According to rev-vdW-DF2, adsorbed SiH₃ on Si-terminated Mo₃Si(110) carrying 7.4 pre-adsorbed Br per nm² (surface cell area 1.35 nm²) (remark: the layer rearranges into a higher form than its reference, and a lower one may exist; an adsorbed state may be short-lived) has a minimum Si(ads)-Si(surf) bond distance of 2.31 Å, a shortest Si–Mo bond length between adsorbate and surface of 2.77 Å, a shortest H–Mo bond length between adsorbate and surface of 1.86 Å and a r_max(Si–H), adsorbate-internal bonds of 1.61 Å.
According to rev-vdW-DF2//r2SCAN+rVV10, the reaction O(surface) + 2 HCl(g) → 2 Cl(surface) + H2O(g) on initially bare rutile GeO2(110), after replacing 3.7 O per nm² by 2 Cl each (1.07 nm² cell) (remark: not checked against measurements; sensitive to the slab's thickness) has an integral reaction energy at this coverage, averaged from zero coverage of -0.65 eV and a mean reaction energy between 2.8 nm⁻² and this coverage of 0.23 eV.
At the ωB97X-D3(BJ) level, the gas-phase addition of H₂O to W((CH₃)₃CN)2(N(CH₃)₂)2 giving W((CH₃)₃CNH)((CH₃)₃CN)(N(CH₃)₂)2(OH) shows a q(W) (Hirshfeld, reactant 1) of 0.65 e, a d(H–O) of the reacting bond in the second reactant of 0.96 Å and a second-reactant Mayer bond order for the H–O bond that undergoes reaction of 1.00.
According to r2SCAN, a vacancy of C next to interstitial H in 4H-SiC in P63mc (on the quasi-cubic site of C, net spin 0 μB at charge +1 and 1 μB at charge 0) (remark: such values missed their lab check) has an E(q = +1, Req of q = 0) − E(q = +1, Req of q = +1) of 0.43 eV, a Huang–Rhys factor in charge state +1, starting from the geometry of charge state 0 of 7.9, an effective vibrational energy ħΩ of the charge +1 state along the +1/0 configuration coordinate of 48 meV, an E(q = 0, Req of q = +1) − E(q = 0, Req of q = 0) of 0.41 eV, a Huang–Rhys factor in charge state 0, starting from the geometry of charge state +1 of 7.5 and an effective vibrational energy ħΩ of the charge 0 state along the +1/0 configuration coordinate of 47 meV.
At the harmonic transition-state theory on RPBE//rev-vdW-DF2 level, the decomposition of ScBr₃* to ScBr₂* and Br* on the Sc/Si-terminated (010) surface of ScSi indexed with c < a < b shows a log10 of the forward rate constant in s⁻¹ at 200 °C of 6.4, a log10 of the forward rate constant in s⁻¹ at 300 °C of 7.5, a log10 of the forward rate constant in s⁻¹ at 400 °C of 8.3, a log10 of the reverse rate coefficient in s⁻¹ per surface site at 300 °C, for unit coverages of the reacting species of 10.0 and a log10 of the reactive sticking coefficient at 300 °C of 0.0.
According to PBEsol on rescaled r2SCAN geometries, an unsupported (0001) film with a thickness of 2.32 nm, made of VSi₂ in P6₂22, #180 (11 atomic layers thick, [101̄0] transport direction, T = 300 K) (remark: not checked against measurements) has a ballistic electrical conductance per unit width with a rigid -0.2 eV shift of the Fermi level of 9.82 G₀/nm, a ballistic electrical conductance per unit width with a rigid -0.1 eV shift of the Fermi level of 9.84 G₀/nm, a ballistic electrical conductance per unit width with a rigid +0.1 eV shift of the Fermi level of 10.1 G₀/nm and a ballistic electrical conductance per unit width with a rigid +0.2 eV shift of the Fermi level of 8.54 G₀/nm.
At the r2SCAN level, an O vacancy in amorphous In-Si-Zn oxide (In:Si:Zn = 3:1:2) (23 sampled sites that can trap electrons, Fermi level at the conduction band minimum) (remark: a learned potential made the glass; not checked against measurements) shows a percentage of sites favoring the +2 charge state energetically of 83 % and a percentage of sites favoring the 0 charge state energetically of 17 %.
At the r2SCAN ΔSCF on r2SCAN+rVV10 geometries level, a Cl atom (in Cl3Si; bonded to Si, and to Pt of the surface) of reacted SiHCl3 (split into Cl3Si (on Pt) and H (on Pt)) on bare Pt(111) surface (at a coverage of 0.94/nm²) (remark: not checked against measurements; other products may be lower) shows a Cl 2p3/2 binding energy shift relative to Cl bonded to Si in gas-phase SiHCl₃ (work function of the adsorbate-free surface added) of -2.16 eV, a Cl 2p3/2 BE shift, initial-state part (adsorbate-free surface WF added, reference: Cl bonded to Si in gas-phase SiHCl₃) of 0.69 eV and an electronic relaxation part of the work-function-corrected chlorine 2p3/2 XPS shift vs. Cl attached to Si in SiHCl₃ vapour (Φ of the adsorbate-free surface added) of -2.85 eV.
According to r2SCAN, a Ga vacancy paired with a substitutional Ti impurity at the Ga site (VGa–TiGa) in monoclinic Ga₂O₃ (charge -2, on the Ga site with 4 O at 1.84 to 1.87 Å, atom: Ti with 6 O at 1.92 to 1.99 Å, part of the defect) has a ground-state Bader charge of Ti of 2.33 e.
According to r2SCAN molecular dynamics, the recoil ejection of H from the surface of hydroxylated monoclinic HfO2(-111), with 2.3 terminal OH, 2.3 bridging OH and 2.3 H2O per nm² (individual trajectory of hydrogen recoiling perpendicularly outward from the very top of the slab, initial kinetic energy 5.961 eV, 1 H–O bond to the surface, 0 K, 1.31 nm² cell) has a local moment μ_H (within atomic spheres, t = 1.68 fs) of 0.00 μ_B, a local moment μ_H (within atomic spheres, t = 3.88 fs) of 0.00 μ_B, a local moment μ_H (within atomic spheres, t = 7.79 fs) of 0.32 μ_B, a local moment μ_H (within atomic spheres, t = 14.72 fs) of 0.38 μ_B, a local moment μ_H (within atomic spheres, t = 22.02 fs) of 0.38 μ_B and a local moment μ_H (within atomic spheres, t = 29.37 fs) of 0.38 μ_B.
At the CCSD(T)//ωB97X-D3(BJ) level, the gas-phase oxidative addition RhCl3 + HF → RhHCl3F (remark: the same calculation in ωB97M-V missed its lab check on transition metals' reaction enthalpies; a ground state's spin is unsure; a species has a lower, rearranged form) shows a heat of reaction ΔH at 298 K of 144.8 kJ mol⁻¹.
According to PBEsol on rescaled r2SCAN geometries (VASP), Mg substituting for Au at the (111) coherent twin boundary in Au in Fm3̄m, #225 (relative to the bulk site) (remark: not checked against measurements) has a site energy at 0.0 Å from the fault center (hexagonal stacking) of -0.007 eV and a site energy ΔE in a cubic (ABC) stacking environment, 2.4 Å from the central plane of the planar defect of -0.012 eV.
At the LAK with a full core hole on r2SCAN geometries level, an O atom (neighbours Zn at 2.04 Å (which has 4 O), In at 2.07 Å (6 O), In at 2.24 Å (5 O), In at 2.29 Å (5 O); 2.71 Å from the defect) at an O vacancy (charge 0; the missing O was bonded to 3 In; nearest metals In at 1.3 Å, In at 1.9 Å, In at 2.6 Å, In at 3.6 Å and Zn at 3.8 Å) in amorphous oxide with a metal composition of In:Ga:Zn = 3:1:2 (1 eV broadening applied, energy calibrant: measured ZnO peak) (remark: such values missed their lab check; a learned potential made the glass) shows a leading-edge position of the O K-edge XAS at σ_abs = 0.25 Mb of 530.81 eV, an O K-edge XAS intensity-weighted average energy (IWAE, 528–548 eV) of 538.47 eV, an O K-edge XAS peak position (1st of 3 peaks) of 533.5 eV, an absorption peak position E_peak at the O K edge (peak 2 of 3) of 537.9 eV and an O K-edge XANES peak position (peak 3 of 3) of 546.4 eV.
According to ωB97M-V//ωB97X-D3(BJ), gaseous YCl2(OSiMe3) (name: dichloro(trimethylsiloxo)yttrium) has an Y-centred 5s character of the orbital holding the additional electron in the structurally relaxed anion of 47 %, an Y-centred 4d character of the orbital holding the additional electron in the structurally relaxed anion of 28 %, a weight of the relaxed anion's excess-electron orbital outside the span of the occupied free-atom shells of 22 % and a r_rms of the extra electron's orbital in the relaxed anion of 2.2 Å.
According to r2SCAN+rVV10 on r2SCAN geometries, an added nickel atom in amorphous silicon oxycarbide with 9% C and no H (q = +2, midgap Fermi level, mean over the most stable site in each supercell) (remark: not checked against measurements; the glass is a bond-switching model) has an E_sol (ref. bulk Ni) of 3.97 eV and an insertion energy relative to an isolated Ni atom of -0.88 eV.
According to r2SCAN, GaSb in F4̄3m, #216 (under [100] uniaxial tensile stress) has a min. phonon freq. (25% tensile strain, small-supercell q-points, excl. Γ acoustic modes, imaginary if < 0) of 1.24 THz.